First-principles data

We ran RPBE//rev-vdW-DF2 on the reaction Ti(N(CH3)2)2Cl* → Ti(N(CH3)2)2* + Cl* on Al-terminated γ-TiAl(110) (remark: this method puts whole depositions too far uphill; may include the slab's own magnetism) and found that its energy change of the surface reaction, each species adsorbed on its own is 0.38 eV.

When the Na–Te pair (neutral atoms, isolated) (lowest state found, V(r)/(Z_1Z_2e²/4πε_0r)) is calculated with scalar-relativistic r²SCAN (remark: not checked against measurements; the basis may hold a barely bound electron too tightly), the screening function φ(0.2 Å) is 0.248 and the screening function φ(0.4 Å) is 0.101.

We ran HISS on a Ga dangling bond back-bonded to three N atoms near the interface of SiO2 on the polar faces of GaN (0.7 Å into the GaN from interface 1, the Ga face, (0001), of GaN against SiO2, total charge 0, reaction: Ga-H + H′2 → Ga-H′ + HH′) (remark: one path at one site in one model; an end point may not be fully relaxed; more than one step, with one saddle converged; the path dips below its end; not checked against measurements) and found that its backward barrier is 1.15 eV.

When Cr on Al's site in NiAl in Pm-3m is calculated with RPBE + defect scattering theory (remark: not checked against measurements), the residual resistivity per atomic percent in the dilute limit is 6.03 μΩ cm per at.%.